{"compound": "potassium–rhenium neutral-atom pair in isolation", "system": "lowest electronic state found, spin-unrestricted", "method": "scalar-relativistic r2SCAN", "net number of unpaired spins (0.7 Å apart)": 0.00, "net number of unpaired spins (0.8 Å apart)": 0.00, "net number of unpaired spins (0.9 Å apart)": 2, "net number of unpaired spins (1 Å apart)": 2, "net number of unpaired spins (1.1 Å apart)": 2, "net number of unpaired spins (1.2 Å apart)": 2}